Computed values

Calculations on Pt2SSe2Te (C2/m) with PET-OMAD-S (machine-learned potential) (remark: doubtful: it includes the strain energy of another functional's geometry) yield an energy relative to the composition-weighted average of PtSSe and PtTeSe in their P2/m forms of 23.59 meV/atom.